Simulation summary

With r2SCAN+U, we obtain for KYMnWO6 (P21) a bulk modulus of 117 GPa.

Calculations on KC3O5N4H (No. 14) with r2SCAN yield a bulk modulus of 19 GPa.

Calculations on NiPdGe (No. 129) with r2SCAN yield a bulk modulus of 177 GPa.

Calculations on BaTcO3 (No. 221) with r2SCAN yield a bulk modulus of 183 GPa.

Calculations on Fe2CuGe2 (No. 51) with r2SCAN yield a bulk modulus of 119 GPa.

Measurements on InN (wurtzite, P63mc) find a bulk modulus of 144 GPa (X-ray diffraction). With r2SCAN+rVV10, we obtain for zinc-blende InN a bulk modulus of 143 GPa.

With r2SCAN+rVV10, we obtain for Pb3TiO5 (No. 59) a bulk modulus of 51 GPa.

Calculations on Ir4ZnAl3 (Pmmm) with r2SCAN yield a bulk modulus of 247 GPa.

With r2SCAN, we obtain for Ti3NbC4 (R-3m) a bulk modulus of 275 GPa.

With r2SCAN+U, we obtain for Co2P2O7 (No. 14) a bulk modulus of 120 GPa.

Calculations on NiTiF6 (No. 148) with r2SCAN+U+rVV10 yield a bulk modulus of 34 GPa.

With r2SCAN, we obtain for Th2C2Sb (C2/c) a bulk modulus of 94 GPa.